{"formula": "Sc2GeTe4", "sg": "C2/m", "xc": "r2SCAN+rVV10", "elongation of the Wulff shape": 1.13, "flatness of the Wulff polyhedron": 1.9, "area fraction of the dominant facet family in the Wulff shape [%]": 44, "surface energy weighted by Wulff facet area fractions [J m-2]": 0.38, "formation energy of a 5 nm nanoparticle [eV per atom]": -0.896, "sphericity of the Wulff shape": 0.82}
{"formula": "Mo3Ni2N", "sg": "P4132", "case": "(111) surface, no spin", "xc": "DFT-r2SCAN", "specific surface energy [J m-2]": 2.86}
{"formula": "Co9Ge4B2", "sg": "I-42m", "case": "Ne_i", "xc": "DFT-r2SCAN", "volume occupied by a single inserted Ne atom [Å^3]": 25.5, "change in total magnetic moment of the cell on adding one Ne atom [μ_B]": 5.36}
{"formula": "BaGeO3 (barium metagermanate)", "sg": "P6_3/mmc", "xc": "r2SCAN+rVV10", "net spin moment [μB per atom]": 0.00}
{"formula": "U2Co3Si", "sg": "P6_3/mmc", "xc": "DFT-r2SCAN", "average formation energy E_f for a vacancy set [eV]": 2.11}
{"formula": "K2TiSi3O9", "sg": "P6_3/m", "xc": "DFT-r2SCAN", "theoretical density [g/cc]": 2.97, "energy above the convex hull of competing phases [meV/atom]": -19, "cohesive energy Ec [eV per atom]": 6.03}
{"formula": "Hg5Se4S", "sg": "R3m", "xc": "r2SCAN+rVV10", "elongation of the Wulff shape": 1.01, "flatness of the Wulff polyhedron": 1, "area fraction of the dominant facet family in the Wulff shape [%]": 50, "surface energy weighted by Wulff facet area fractions [J m-2]": 0.32, "formation energy of a 5 nm nanoparticle [eV per atom]": -0.146, "sphericity of the Wulff shape": 0.91}
{"formula": "AuSiP", "sg": "R3m", "case": "(11-20) slab", "xc": "r2SCAN+rVV10", "specific surface energy [J m-2]": 1.05}